Task: estimate the r2SCAN+rVV10 result for Si on the S site (SiS) in 3R-MoS₂ (lattice site of multiplicity 3 and Wyckoff letter a, bonded to 3 Mo, bond lengths averaging 2.40 Å).
Answer: Bader charge of the Si atom (defect charge -1) 0.15 e and Bader charge of the Si atom (defect charge -2) 0.05 e

Q: What does r2SCAN give for Si on the Y site (SiY) in monoclinic YAl₃N₄ [No. 8] (alloy with ordered site occupancies)?
A: The Bader charge of the Si atom (defect charge +1) is 3.13 e.

Task: estimate the r2SCAN result for Si on the N site (SiN) in zinc blende BN.
Answer: Bader charge of the Si atom (defect charge -1) 2.68 e

Task: estimate the r2SCAN+rVV10 result for interstitial Si (Siᵢ) in α-As₂Te₃ [No. 12] (remark: the guest may have taken a host atom's site).
Answer: Bader charge of the Si atom (defect charge 0) 0.82 e

Task: estimate the r2SCAN+rVV10 result for a neutral Si atom on Ga's site in H-covered GaN(000-1) (H on three top atoms in four, 1.05 nm² cell) (remark: the polar slab has an unscreened field).
Answer: Bader charge of the Si atom (in the fourth atomic layer) 3.13 e and Bader charge of the Si atom (in the sixth atomic layer) 3.13 e

Q: What does r2SCAN give for Si on Y's site in rhombohedral YOF [R-3m]?
A: The Bader charge of the Si atom (defect charge +1) is 3.28 e and the Bader charge of the Si atom (defect charge -1) is 1.69 e.

Task: estimate the r2SCAN result for interstitial Si (Siᵢ) in diamond (C) (remark: this charge state isn't settled).
Answer: Bader charge of the Si atom (defect charge 0) 3.09 e

Task: estimate the r2SCAN+rVV10 result for a top Si atom (originally bonded to 3 O and 1 F) carrying 1 Cl (the surface has 1 F fewer) on crystalline SiO₂ in the α-cristobalite form, (101) face, with 4.9 F atoms/nm² (A = 1.63 nm² per surface cell).
Answer: Bader charge of the Si atom 3.30 e, outward displacement of the Si atom 0.02 Å, length of the Si atom's shortest bond to the surface 1.61 Å and number of the Si atom's remaining bonds to the surface 3

Q: What does r2SCAN give for Si on the Hf site (SiHf) in orthorhombic ordered Hf₀.₅Zr₀.₅O₂ [No. 65] (remark: this charge state isn't settled)?
A: The Bader charge of the Si atom (defect charge +3) is 3.33 e, the Bader charge of the Si atom (defect charge 0) is 3.27 e, the Bader charge of the Si atom (defect charge -1) is 3.22 e and the Bader charge of the Si atom (defect charge -2) is 3.26 e.

Task: estimate the r2SCAN result for Si on the Hf site (SiHf) in ferroelectric orthorhombic HfO₂.
Answer: Bader charge of the Si atom (defect charge 0) 3.28 e, Bader charge of the Si atom (defect charge -1) 2.50 e and Bader charge of the Si atom (defect charge -2) 1.83 e

Task: estimate the r2SCAN result for interstitial Si (Siᵢ) in rutile MgF₂ (remark: the guest may have taken a host atom's site).
Answer: Bader charge of the Si atom (defect charge +2) 1.88 e

Q: What does r2SCAN+rVV10 give for a neutral Si atom on Ga's site in clean (110) face of GaAs (lateral cell area of 1.35 nm²)?
A: The Bader charge of the Si atom (in the top atomic layer) is 0.82 e, the Bader charge of the Si atom (in the second atomic layer) is 1.17 e, the Bader charge of the Si atom (in the third atomic layer) is 1.16 e, the Bader charge of the Si atom (in the fourth atomic layer) is 1.21 e and the Bader charge of the Si atom (in the sixth atomic layer) is 1.17 e.

Q: What does r2SCAN+rVV10 give for interstitial Si (Siᵢ) in 2H-MoSe₂?
A: The Bader charge of the Si atom (defect charge +2) is 1.12 e, the Bader charge of the Si atom (defect charge 0) is 1.66 e and the Bader charge of the Si atom (defect charge -2) is 1.00 e.

Task: estimate the r2SCAN+rVV10 result for interstitial Si in 1T-HfS2 [P-3m1] (remark: the guest may have taken a host atom's site).
Answer: Bader charge of the Si atom (defect charge +4) 2.62 e and Bader charge of the Si atom (defect charge +2) 1.62 e

Task: estimate the r2SCAN result for interstitial Si (Siᵢ) in InN.
Answer: Bader charge of the Si atom (defect charge +4) 3.10 e

Q: What does r2SCAN give for Si on the Zr site (SiZr) in rhombohedral Pb₂ZrTiO₆ [No. 160] (remark: this charge state isn't settled)?
A: The Bader charge of the Si atom (defect charge -2) is 2.30 e.

Q: What does r2SCAN give for Si on the Y site (SiY) in YAG (Y₃Al₅O₁₂)?
A: The Bader charge of the Si atom (defect charge +1) is 3.26 e, the Bader charge of the Si atom (defect charge 0) is 2.42 e and the Bader charge of the Si atom (defect charge -1) is 1.66 e.

Q: What does r2SCAN+rVV10 give for a top Si atom (originally bonded to 3 N and 1 F) carrying 1 hfac (the surface has 1 F fewer) on β-Si3N4(0001) with 6.0 F and 6.0 NH per nm² (1.50 nm² cell)?
A: The Bader charge of the Si atom is 3.25 e, the total Bader charge of the ligands is -0.88 e, the outward displacement of the Si atom is 0.01 Å, the length of the Si atom's shortest bond to the surface is 1.69 Å and the number of the Si atom's remaining bonds to the surface is 3.

Q: What does PBEsol give for one Si atom replacing Ti in the TiN(111)/o-Hf₀.₅Zr₀.₅O₂/TiN(111) structure with 5.6 added O per nm² (at interface 1, in the electrode monolayer next to the oxide, with 3 N–defect and 3 O–defect bonds, 6.3×10¹³ cm⁻²) (remark: one site in one model)?
A: The Bader charge of the Si atom is 2.99 e.

Q: What does r2SCAN give for interstitial Si in α-AlF3 [R-3c] (remark: this charge state isn't settled)?
A: The Bader charge of the Si atom (defect charge +4) is 3.43 e, the Bader charge of the Si atom (defect charge +2) is 1.65 e, the Bader charge of the Si atom (defect charge 0) is 0.25 e, the Bader charge of the Si atom (defect charge -1) is -0.43 e and the Bader charge of the Si atom (defect charge -2) is -1.10 e.

Q: What does r2SCAN give for interstitial Si in alpha-Al2O3 [R-3c]?
A: The Bader charge of the Si atom (defect charge +4) is 3.33 e, the Bader charge of the Si atom (defect charge +3) is 2.50 e, the Bader charge of the Si atom (defect charge +2) is 1.79 e, the Bader charge of the Si atom (defect charge 0) is 0.29 e, the Bader charge of the Si atom (defect charge -2) is -1.35 e and the Bader charge of the Si atom (defect charge -4) is -2.71 e.

Task: estimate the r2SCAN result for Si on the Al site (SiAl) in CuAu-ordered Ga₀.₅Al₀.₅As [No. 115] (alloy with ordered site occupancies).
Answer: Bader charge of the Si atom (defect charge +1) 1.23 e

Q: What does r2SCAN+rVV10 give for Si on the Zn site (SiZn) in ZnTe?
A: The Bader charge of the Si atom (defect charge +2) is 0.80 e, the Bader charge of the Si atom (defect charge +1) is 0.58 e, the Bader charge of the Si atom (defect charge 0) is 0.47 e and the Bader charge of the Si atom (defect charge -2) is 0.12 e.

Task: estimate the r2SCAN+rVV10 result for Si on the Cd site (SiCd) in wurtzite CdS.
Answer: Bader charge of the Si atom (defect charge +2) 2.66 e

Q: What does r2SCAN give for Si on C's site in B4C [Cm] (on the 2a site with 6 B neighbours at a mean 1.74 Å)?
A: The Bader charge of the Si atom (defect charge 0) is 2.59 e.

Task: estimate the r2SCAN result for interstitial Si (Siᵢ) in B-Ta₂O₅.
Answer: Bader charge of the Si atom (defect charge +4) 3.33 e

Q: What does r2SCAN give for interstitial Si (Siᵢ) in GaP (remark: the guest may have taken a host atom's site)?
A: The Bader charge of the Si atom (defect charge 0) is 0.12 e, the Bader charge of the Si atom (defect charge -1) is 0.04 e and the Bader charge of the Si atom (defect charge -2) is -0.13 e.

Q: What does r2SCAN+rVV10 give for interstitial Si (Siᵢ) in InSb?
A: The Bader charge of the Si atom (defect charge +2) is 0.19 e.